Simulation summary

crystal & space group & case & method & result & experimental value \\
\hline
A15 Nb$_3$Sn & Pm$\bar{3}$n, No. 223 & antimony substitutional on niobium, on 1 of 24 sublattice sites & r2SCAN & unit cell dimension a 5.321 Å; average of the 14 shortest interatomic distances from the doping site 3.154 Å; relative variation of the volume per atom 0.932 % & - \\
wolframite-type MgMoO$_4$ & P2/c, No. 13 & tellurium substitutional on molybdenum, on 1 of 4 sublattice sites & HSE06 & unit cell dimension a 4.690 Å; b lattice parameter 5.668 Å; length of lattice vector c 4.916 Å; average of the 4 shortest interatomic distances from the doping site 1.889 Å; relative variation of the volume per atom 0.357 % & - \\
trigonal Ru$_7$Rh$_2$Ni & P3m1, No. 156 & platinum substitutional on rhodium (next to 6 Rh and 6 Ru), x_Pt = 25% & r2SCAN & unit cell dimension a 2.699 Å; length of lattice vector c 21.21 Å; average of the 12 shortest interatomic distances from the doping site 2.739 Å; relative variation of the volume per atom 0.639 % & - \\
trigonal Mg$_3$Y$_3$Rh$_2$Zn & P31m, No. 157 & - & r2SCAN & unit cell dimension a 7.376 Å; length of lattice vector c 4.032 Å & - \\
monoclinic ordered WS$_{1.4}$Se$_{0.6}$ & Cm, No. 8 & tellurium substitutional on selenium (site 3 of 3), on 1 of 9 sublattice sites & r2SCAN+D3(BJ) & unit cell dimension a 12.87 Å; b lattice parameter 3.215 Å; length of lattice vector c 14.57 Å; average of the 3 shortest interatomic distances from the doping site 2.700 Å; relative variation of the volume per atom 1.219 % & - \\
trigonal Lu$_2$O$_2$S & P$\bar{3}$m1, No. 164 & - & r2SCAN & unit cell dimension a 3.700 Å; length of lattice vector c 6.479 Å & a = 3.709, c = 6.486 Å (La2O3 type) \\
tetragonal Y$_2$Ni$_4$AuAs$_3$ & P$\bar{4}$m2, No. 115 & - & r2SCAN & unit cell dimension a 4.074 Å; length of lattice vector c 9.740 Å & - \\
Mg2HfO4 & Fd-3m & - & r2SCAN & unit cell dimension a 8.582 Å & - \\
Y2RhNi3Ga4 & C222 & Hg substituting for Ga (site 1 of 3), 1 in 12 & r2SCAN & unit cell dimension a 5.778 Å; b lattice parameter 5.791 Å; length of lattice vector c 9.905 Å; average of the 4 shortest interatomic distances from the doping site 2.554 Å; relative variation of the volume per atom 1.454 % & - \\
MgCdZnTe$_3$ & - & (010)-oriented film, with a thickness of about 9 Å, orientation given in the ordered crystal's own axes & PBEsol & unit cell dimension a 6.346 Å; b lattice parameter 14.85 Å; mean NN distance 2.654 Å; thickness between the outermost atoms 7.265 Å & - \\
monoclinic Rb$_2$Ag$_4$S$_3$ & C2/m, No. 12 & iodine substitutional on sulfur (site 3 of 3), on 1 of 12 sublattice sites & r2SCAN & unit cell dimension a 18.45 Å; b lattice parameter 4.278 Å; length of lattice vector c 12.00 Å; average of the 3 shortest interatomic distances from the doping site 2.944 Å; relative variation of the volume per atom 2.849 % & - \\
rhombohedral Mg$_2$HfCu$_9$ & R$\bar{3}$m, No. 166 & platinum substitutional on copper (site 1 of 3), on 1 of 36 sublattice sites & PBEsol & unit cell dimension a 4.845 Å; length of lattice vector c 24.10 Å; average of the 6 shortest interatomic distances from the doping site 2.521 Å; relative variation of the volume per atom 0.793 % & - \\
orthorhombic Ag$_2$CdSiSe$_2$Te$_2$ & Fmm2, No. 42 & bismuth substitutional on tellurium, on 1 of 8 sublattice sites & r2SCAN & unit cell dimension a 8.352 Å; b lattice parameter 8.807 Å; length of lattice vector c 12.44 Å; average of the 4 shortest interatomic distances from the doping site 2.790 Å; relative variation of the volume per atom 0.078 % & - \\
PbO2 & Pnma & Si substituting for Pb, 1 in 8 & r2SCAN & unit cell dimension a 8.223 Å; b lattice parameter 3.402 Å; length of lattice vector c 5.603 Å; average of the 7 shortest interatomic distances from the doping site 2.019 Å; relative variation of the volume per atom -3.134 % & - \\
Hg4Zn12Se11STe4 & Cm & - & HSE06 & unit cell dimension a 14.53 Å; b lattice parameter 8.359 Å; length of lattice vector c 13.85 Å & - \\
BaAu2O2 & I41/amd & - & r2SCAN & unit cell dimension a 6.005 Å; length of lattice vector c 10.62 Å & - \\